Simulation summary

crystal & space group & system & functional & work function [eV] & experiment \\
\hline
paramontroseite vanadium dioxide(100) & Pnma & 4.6 Å thick & GGA-PBEsol & 5.5 & VO2 (P21/c): work function 4.81 eV \\
Sr-Pd-In-Sn compound SrPd2InSn & - & thin film exposing the (100) face, about 9 Å thick, orientation given in the ordered crystal's axes, with silicon in place of the outermost tin & HSE & 3.6 & - \\